Simulation summary

With DFT (r2SCAN), we obtain for Ni2AgAl3 (P3m1) an elastic constant C33 of 268.5 GPa, an elastic constant C44 of 47.29 GPa, a Poisson's ratio (Hill average) of 0.332, a longitudinal speed of sound in a polycrystal of 5.628 km/s, a transverse speed of sound in a polycrystal of 2.820 km/s and an elastic Debye temperature of 392.8 K.

With DFT (r2SCAN), we obtain for TaCo2 (Fd-3m) (no spin) a density of states within about 0.2 eV of the Fermi level of 1.496 states/eV per atom.